With r2SCAN+U, we obtain for triclinic Mn$_3$Fe$_2$Cr(PO$_4$)$_6$ (space group P1) an electron density-of-states effective mass of 1.7 m₀, an effective conduction band density of states (300 K) of 5.6e+19 cm⁻³, a gap to the next-higher conduction band in the same spin channel of 0.26 eV, an exchange splitting between the conduction band minima of the two spin channels of 1.51 eV, a m*$_{DOS}$,h of 16 m₀ and a valence band effective density of states N$_v$ at room temperature of 1.7e+21 cm⁻³.